Calculated properties

CaGa4O7 (C2/c), Pb substituting for Ga (site 2 of 2), 1 in 8 by DFT (PBEsol) -> calculated widest gap near the Fermi level 1.351 eV, calculated gap between filled and empty levels 0.000 eV
rutile SnO2 (P42/mnm), Si substituting for O, 1 in 16 by r2SCAN meta-GGA -> calculated widest gap near the Fermi level 1.288 eV, calculated gap between filled and empty levels 0.220 eV [observed: SnO2 (P42/mnm): band gap 3.6 eV (n-type)]